DFT results

| Crystal | Symmetry | Case | Method | Remark | Result |
|---|---|---|---|---|---|
| SiCH3 adsorbed on Si-terminated NiSi2(111) precovered with 5.2 CH3 per nm² | - | 1.15 nm² cell | rev-vdW-DF2 | - | Bader net charge Q_ads 0.10 e; ΔΦ (after minus before adsorption) -0.26 eV; highest-frequency harmonic mode of the adsorbate 3031 cm⁻¹ |
| ScAl | Pm-3m | Mo diffusion via vacancies, starting from Mo on Sc's site and a vacancy of Sc, whose lowest pair has Mo moved to Al's site | r²SCAN | not checked against measurements; the host rearranges differently round the pair and the lone vacancy | impurity–vacancy binding energy (positive if attractive) 0.65 eV |
| e⁻ + TiCl3(bis(trimethylsilyl)amide) → TiCl3 + rearranged bis(trimethylsilyl)amide⁺ + 2 e⁻ in the gas phase | - | hmds: bis(trimethylsilyl)amido | B2GP-PLYP-D3(BJ)//ωB97X-D3(BJ) | not checked against measurements | thermochemical threshold at 0 K 9.70 eV |
| dangling bond on a Ga atom back-bonded to two As and one O, near the interface between Al2O3 and GaAs(001) terminated by Ga | - | 0.8 Å into the GaAs from interface 1, the upper cation-terminated (001) face of GaAs against Al2O3, total charge 0, reaction: among the atoms of Ga-H + HF, a step that breaks Ga-H, Al-O, Al-O, O-Al and F-H and forms Ga-O, O-Al, O-Al, Al-F, Al-F, Al-O, Al-O and H-H | r²SCAN | one path at one site in one model; a more direct path may be much lower; not checked against measurements | energy of the transition state with respect to a lone neutral passivated site and a free HF molecule 0.79 eV |
| clean bixbyite In2O3(111) | - | band of the Hf-Cl stretch of Cl bonded to Hf (the lower in wavenumber of 2 such; one mode per cell) at the reacting site after the step HfCl4 → HfCl3* + Cl*, 1.8 nm² cell | r2SCAN+rVV10 | such values missed their lab check in r2SCAN+rVV10; the product may have lower forms | wave number (harmonic) 345 cm⁻¹ |
| Si | - | B–Te defect pair (B_{Si}–Te_{Si}), charge 0, spin 1/2, about Cs symmetry, nucleus: Te with 1 B at 2.40 Å and 3 Si at 2.64 to 2.66 Å, part of the defect, 2.66 Å from the atom with the most spin | HSE06 | the cell is far too small for this state; sensitive to the k-mesh; the isotropic part lacks core polarization; in a test radical the isotropic part was over 25% off the all-electron value | Fermi contact hyperfine coupling of ¹²⁵Te -3005 MHz; anisotropic ¹²⁵Te hyperfine constant b (A∥ = a + 2b) -9.15 MHz |
| indium zinc oxide (amorphous, 1 In per 5 Zn) | - | Zn atom (bonded to 4 O; 3.87 Å from the defect) (the higher in coupling of 2 such) at interstitial H (charge +1; as a hydroxyl; nearest metals Zn at 2.4 Å, Zn at 2.4 Å, Zn at 2.6 Å, Zn at 2.6 Å and In at 2.7 Å) | r²SCAN | such values missed their lab check; a learned potential made the glass | ⁶⁷Zn quadrupolar coupling constant C_Q 27.2 MHz; EFG asymmetry parameter η 0.42 |
| theta-Al2O3 | - | H–H defect pair (H_{i}–H_{i}), charge +1, spin 1/2, about C1 symmetry | PBEsol on HSE06 geometries | this charge is never the stable one | summed spin population Σρ(Al) 0.09 electrons; summed spin population Σρ(H) 0.51 electrons; summed spin population Σρ(O) 0.41 electrons |